Calculated properties

formula, case, method, remark, result
hydroxylated β-Ga2O3(010) facet with 5.8 terminal OH and 5.8 bridging OH per square nanometre, "reaction O-H* + SiCl4 → O-SiCl3* + HCl (first ligand exchange), cell area 1.37 nm²", transition-state theory on r2SCAN+rVV10, this method missed its lab check on barriers; a higher saddle may lie on the way; other bonds change too, "log10 surface reaction rate constant (s⁻¹, from the adsorbed state, 100 °C) 3.9; log10 surface reaction rate constant (s⁻¹, from the adsorbed state, 200 °C) 6.3; log10 surface reaction rate constant (s⁻¹, from the adsorbed state, 300 °C) 7.8; log10 surface reaction rate constant (s⁻¹, from the adsorbed state, 400 °C) 8.9"
monoclinic HfO2(-111) bearing 2.3 terminal OH and 2.3 bridging OH per nm² (hydroxylated), "reaction O-H* + GaCl3 → O-GaCl2* + HCl (first ligand exchange), cell area 1.31 nm²", transition-state theory on RPBE//r2SCAN+rVV10, r2SCAN+rVV10 missed its lab check on barriers; a higher saddle may lie on the way, "log10 surface reaction rate constant (s⁻¹, from the adsorbed state, 100 °C) -3.2; log10 surface reaction rate constant (s⁻¹, from the adsorbed state, 200 °C) 0.1; log10 surface reaction rate constant (s⁻¹, from the adsorbed state, 300 °C) 2.2; log10 surface reaction rate constant (s⁻¹, from the adsorbed state, 400 °C) 3.7"
"(110)-oriented GaP surface, otherwise free of adsorbates", "reaction CH3* + H* → CH4(g) (recombinative desorption) at two top atoms that face each other across a trough (Ga-CH3 and P-H), cell area 1.25 nm²", transition-state theory on rev-vdW-DF2//r2SCAN+rVV10, r2SCAN+rVV10 missed its lab check on barriers, log_10 of the elementary rate constant k in s⁻¹ for passage over the barrier at T = 400 °C 3.3; log_10 of the elementary rate constant k in s⁻¹ for passage over the barrier at T = 550 °C 4.9; log_10 of the elementary rate constant k in s⁻¹ for passage over the barrier at T = 700 °C 6.0
α-cristobalite SiO2(101) with 4.9 single silanols per nm², "reaction O-Si(SiCl3)(OH)2* + H2O → O-Si(OH)3* + SiHCl3 (co-reactant's ligand exchange; following O-H* + Si2Cl6 → O-Si(SiCl3)Cl2* + HCl and then O-Si(SiCl3)Cl2* + H2O → O-Si(SiCl3)Cl(OH)* + HCl and then O-Si(SiCl3)Cl(OH)* + H2O → O-Si(SiCl3)(OH)2* + HCl; the grafted Si is bonded to one O of the surface; SiCl3 = trichlorosilyl), 1.63 nm² cell", transition-state theory on HSE06-D3(BJ)//r2SCAN+rVV10 with a CCSD(T) cluster correction, r2SCAN+rVV10 missed its lab check on barriers; a higher saddle may lie on the way, "log10 surface reaction rate constant (s⁻¹, from the adsorbed state, 300 °C) 0.3; log10 surface reaction rate constant (s⁻¹, from the adsorbed state, 400 °C) 1.9"
amorphous Si3N4 with 4.3 NH2 and 4.3 NH per nm², "etch step (*N)Si(OH)3 + H2O(g) + H2O(g) → *NH + H2O(g) + Si(OH)4(g) (H2O breaking the last Si-N back bond, with a second H2O as the proton's relay; once the site has reacted with 2 H2O), at the Si that starts bonded to O at 1.63, O at 1.64, O at 1.64 and N at 1.71 Å, whose 1.71 Å bond breaks, 1.16 nm² cell", transition-state theory on rev-vdW-DF2//r2SCAN+rVV10, "r2SCAN+rVV10 missed its lab check on barriers; its edge-sharing tetrahedra may be unusually reactive; one patch of a glass that a learned potential made; one site of one small amorphous model; the surface is metastable, as it has a lower form", log10 of the elementary-step rate constant in s⁻¹ from the adsorbed state at T = 25 °C -14.6; log10 of the elementary-step rate constant in s⁻¹ from the adsorbed state at T = 250 °C -3.6; log10 of the elementary-step rate constant in s⁻¹ from the adsorbed state at T = 600 °C 2.2
otherwise clean Ge(111)2×2 with adatoms, "reaction CH3* + H* → CH4(g) (recombinative desorption) at an adatom and the nearest rest atom (Ge-CH3 and Sn-H), 1.66 nm² supercell", transition-state theory on RPBE//r2SCAN+rVV10, r2SCAN+rVV10 missed its lab check on barriers, "log10 of the rate coefficient for crossing the barrier, in s⁻¹, at 300 °C -4.5; log10 of the rate coefficient for crossing the barrier, in s⁻¹, at 400 °C -1.9; log10 of the rate coefficient for crossing the barrier, in s⁻¹, at 500 °C 0.1"
pristine Co(0001) surface, "reaction Co(C5H5)(CO)* → Co(C5H5)* + CO* (further dissociation; following CoCp(CO)2 → Co(C5H5)(CO)* + CO*; the grafted Co is bonded to four Co of the surface), 0.84 nm² supercell", transition-state theory on RPBE//r2SCAN+rVV10, not checked against measurements, "log10 of the rate coefficient for crossing the barrier, in s⁻¹, at 100 °C 10.7; log10 of the rate coefficient for crossing the barrier, in s⁻¹, at 200 °C 11.4; log10 of the rate coefficient for crossing the barrier, in s⁻¹, at 300 °C 11.8; log10 of the rate coefficient for crossing the barrier, in s⁻¹, at 400 °C 12.1"
otherwise H-passivated Si(001)-(2 × 1) surface, "reaction SnH3* + H* → SnH2* + H2(g) (elimination from an adsorbed fragment; the group's H leaves with the other site's H) at the two atoms of one dimer (Si-SnH3 and Si-H), cell area 2.36 nm²", transition-state theory on HSE06-D3(BJ)//r2SCAN+rVV10, not checked against measurements, log_10 of the elementary rate constant k in s⁻¹ for passage over the barrier at T = 400 °C -1.2; log_10 of the elementary rate constant k in s⁻¹ for passage over the barrier at T = 600 °C 2.4; log_10 of the elementary rate constant k in s⁻¹ for passage over the barrier at T = 800 °C 4.6; log_10 of the elementary rate constant k in s⁻¹ for passage over the barrier at T = 1000 °C 6.2
Si0.5Ge0.5(100)-(2×1):H (one H per dimer atom), "etch step (*Ge)(*Si)Ge(OH)2 + H2O(g) + H2O(g) → (*Si)Ge(OH)3 + *GeH + H2O(g) (H2O breaking the Ge-Ge back bond, with a second H2O as the proton's relay; once the site has reacted with 1 H2O), Ge centre, initial d(Ge–O) = 1.79, 1.80 Å, d(Ge–Si) = 2.40 Å, d(Ge–Ge) = 2.44 Å, breaking the bond initially 2.44 Å long, 1.22 nm² cell", transition-state theory on HSE06-D3(BJ)//r2SCAN+rVV10 with a ωB97M-V cluster correction, r2SCAN+rVV10 missed its lab check on barriers; one random arrangement of the alloy, log10 of the elementary-step rate constant in s⁻¹ from the adsorbed state at T = 25 °C -26.4; log10 of the elementary-step rate constant in s⁻¹ from the adsorbed state at T = 250 °C -10.2; log10 of the elementary-step rate constant in s⁻¹ from the adsorbed state at T = 600 °C -1.5
"hydroxylated monoclinic ZrO2(001), with 7.5 bridging OH per nm²", "reaction O-H* + WF6 → O-WF5* + HF (first ligand exchange), cell area 1.07 nm²", transition-state theory on r2SCAN+rVV10, this method missed its lab check on barriers, "log10 surface reaction rate constant (s⁻¹, from the adsorbed state, 100 °C) 1.3; log10 surface reaction rate constant (s⁻¹, from the adsorbed state, 200 °C) 3.6; log10 surface reaction rate constant (s⁻¹, from the adsorbed state, 300 °C) 5.1; log10 surface reaction rate constant (s⁻¹, from the adsorbed state, 400 °C) 6.2"
H-covered InN(0001) surface with (2×2) periodicity and N adatoms, "reaction NH2(g) + H* → NH3(g) (abstraction by a radical) at a surface N adatom, 1.30 nm² supercell", transition-state theory on rev-vdW-DF2//r2SCAN+rVV10, r2SCAN+rVV10 missed its lab check on barriers; the products lie above the transition state; the surface has already gained unpaired spins, log10 k_ads→TS (k in s⁻¹) at 400 °C 10.7; log10 k_ads→TS (k in s⁻¹) at 550 °C 11.2; log10 k_ads→TS (k in s⁻¹) at 700 °C 11.6
"hydroxylated bixbyite In2O3(111), with 3.4 bridging OH per nm²", "reaction O-Sn(tBu)(NMe2)2* + H2O → O-Sn(tBu)(NMe2)(OH)* + HNMe2 (co-reactant's ligand exchange; following O-H* + Sn(tBu)(NMe2)3 → O-Sn(tBu)(NMe2)2* + HNMe2; the grafted Sn is bonded to one O of the surface), 1.78 nm² cell", transition-state theory on ωB97M-V//r2SCAN+rVV10, r2SCAN+rVV10 missed its lab check on barriers; a higher saddle may lie on the way, log10 k_ads→TS (k in s⁻¹) at 300 °C 2.1; log10 k_ads→TS (k in s⁻¹) at 400 °C 3.6
clean Si(001)-(2×1) with a subsurface As atom under the reaction site, "reaction SiH2Cl2(g) → SiHCl2* + H* (dissociative adsorption) at the two atoms of one dimer (bare Si and bare Si), 2.36 nm² supercell", transition-state theory on rev-vdW-DF2//r2SCAN+rVV10, r2SCAN+rVV10 missed its lab check on barriers, log10 k_ads→TS (k in s⁻¹) at 800 °C 10.1; log10 k_ads→TS (k in s⁻¹) at 1000 °C 10.4
"hydroxylated wurtzite ZnO(0001), with 5.6 bridging OH per nm²", "reaction O-H* + InMe2(dmp) → O-InMe(dmp)* + CH4 (first ligand exchange; dmp = 3-dimethylaminopropyl), 1.08 nm² cell", transition-state theory on ωB97M-V//r2SCAN+rVV10, r2SCAN+rVV10 missed its lab check on barriers; the polar slab has an unscreened field, "log₁₀ of the first-order rate constant for crossing the barrier from an intermediate, in s⁻¹, at 100 °C -1.0; log₁₀ of the first-order rate constant for crossing the barrier from an intermediate, in s⁻¹, at 200 °C 1.9; log₁₀ of the first-order rate constant for crossing the barrier from an intermediate, in s⁻¹, at 300 °C 3.8; log₁₀ of the first-order rate constant for crossing the barrier from an intermediate, in s⁻¹, at 400 °C 5.2"
TiN(111) surface with every next-layer N site taken by O and H bound to one O in three, "reaction O-H* + InMe3 → O-InMe2* + CH4 (first ligand exchange), 0.93 nm² supercell", transition-state theory on rev-vdW-DF2//r2SCAN+rVV10, r2SCAN+rVV10 missed its lab check on barriers, log10 k_ads→TS (k in s⁻¹) at 100 °C 11.0; log10 k_ads→TS (k in s⁻¹) at 200 °C 11.5; log10 k_ads→TS (k in s⁻¹) at 300 °C 11.8; log10 k_ads→TS (k in s⁻¹) at 400 °C 12.0
bare GaAs(111)B-(2×2), "reaction AsH2C(CH3)3(g) → AsHC(CH3)3* + H* (dissociative adsorption) at two atoms of one trimer (bare As and bare As), 1.66 nm² supercell", transition-state theory on r2SCAN+rVV10, this method missed its lab check on barriers, log10 k_ads→TS (k in s⁻¹) at 400 °C -1.5; log10 k_ads→TS (k in s⁻¹) at 550 °C 1.0; log10 k_ads→TS (k in s⁻¹) at 700 °C 2.8